lanthanum niobium oxide LaNbO4 (I4_1/a, tetragonal), (001) surface, 11.7-Å-thick slab
functional: GGA-PBE
surface energy: 0.63 J/m²

YSc2In2N5 (Immm), (010) surface, 7.0 Å film
functional: GGA-PBEsol
surface energy: 1.04 J/m²

LiSbTe2 (R-3m, rhombohedral), (11-20) surface, 8.5-Å-thick slab
functional: MS2
remark: doubtful: it includes the strain energy of another functional's geometry
surface energy: 0.28 J/m²

vanadium tantalum carbide VTaC2 (P4/mmm, tetragonal), (110) surface, 10.9-Å-thick slab
functional: GGA-PBE
surface energy: 1.41 J/m²

Cu2SeBr (R3m, rhombohedral), (11-20) surface, 5.8-Å-thick slab
functional: GGA-PBEsol
surface energy: 0.35 J/m²

PtCuAl4 intermetallic (Cmme, orthorhombic), (110) surface, 4.5-Å-thick slab
functional: PET-OMat-S (machine-learned potential)
surface energy: 1.06 J/m²

Cu2InAlO4 (R-3m), (11-20) surface, 6.1 Å film
functional: GGA-PBE
remark: doubtful: it includes the strain energy of another functional's geometry
surface energy: 0.65 J/m²

Ti2CO (R-3m, rhombohedral), (11-20) surface, 9.0-Å-thick slab
functional: GGA-PBEsol
surface energy: 2.83 J/m²

indium gallium aluminum arsenide In2GaAl2As5 (Cm, monoclinic), (010) surface, 8.3-Å-thick slab
functional: LDA
remark: doubtful: it includes the strain energy of another functional's geometry
surface energy: 0.77 J/m²

CrGeTe2 (Pnnm, orthorhombic), (001) surface, 8.2-Å-thick slab
functional: GGA-PBE
surface energy: 0.32 J/m²

indium gallium zinc oxide InGaZnO4 (R3m, rhombohedral), (11-20) surface, 6.6-Å-thick slab
functional: GGA-PBEsol
surface energy: 1.09 J/m²

orthorhombic NiGe (Pnma), (100) surface, 5.3 Å film
functional: PET-MAD-S 1.6 (machine-learned potential)
surface energy: 1.77 J/m²